First-principles data

According to r2SCAN with semicore states, an O atom (bonded to 1 In, 2 Ga and 1 Zn at 1.90 to 2.39 Å) in amorphous InGaZnO<sub>4</sub> quenched at 3 K/ps (quenched structure 8, no defects) (remark: such values missed their lab check; a learned potential made the glass) has a quadrupole coupling C_Q of ¹⁷O of -2.03 MHz.